First-principles data

Pd₂Ca₂TeSeO₁₂ [C2, no. 5] | r2SCAN | excess enthalpy over a mechanical mixture of P312 CaPdSeO₆ and P312 CaPdTeO₆: 2.187 meV/atom